Computed values

According to r2SCAN+rVV10, a film of cubic InSb(110) on tetragonal Ga2AsP(100) [zincblende (110)] has a work of separation (WoS) of 0.69 J m-2, a minimum distance across the interface d_min of 2.57 Å and an interface dipole Δ of -0.37 eV.

According to r2SCAN+rVV10, C2/c ZrMo2O8(20-1) on Cmcm BaZnOS(001) has a work of separation (WoS) of 0.78 J m-2, a minimum distance across the interface d_min of 2.08 Å and an interface dipole Δ of 1.07 eV.

According to r2SCAN+rVV10, a film of tetragonal Ti5Si4(101) on cubic BP(110) (remark: this method failed a lab check: work of separation) has a work of separation (WoS) of 2.56 J m-2.

At the r2SCAN+rVV10 level, a film of tetragonal Cu2HgSiTe4(001) on tetragonal CdZnTe2(001) [zincblende (100)] shows a work of separation (WoS) of 0.81 J m-2, a minimum distance across the interface d_min of 2.57 Å and an interface dipole Δ of -0.53 eV.

According to r2SCAN+rVV10, a film of orthorhombic Sr2Ge(100) on tetragonal CuGaS2(103) has a work of separation (WoS) of 1.60 J m-2, a minimum distance across the interface d_min of 2.25 Å and an interface dipole Δ of -3.06 eV.

At the r2SCAN+rVV10 level, a film of orthorhombic YF3(010) on rhombohedral RbLaS2(10-14) shows a work of separation (WoS) of 0.47 J m-2, a minimum distance across the interface d_min of 2.55 Å and an interface dipole Δ of 0.54 eV.

According to r2SCAN+rVV10, I4/mmm WSi2(101) on Fddd SrN6(011) (remark: this method failed a lab check: work of separation) has a work of separation (WoS) of 0.29 J m-2.

At the r2SCAN+rVV10 level, Sb(0001) in contact with anti-CdI2-type Ta2C(0001) shows an interfacial cleavage energy of 1.95 J m-2, an adhesion work (no more than twice the surface energy of the metal) of 0.60 J m-2, a wetting angle of 0 degrees and an interlayer distance at the interface of 2.40 Å.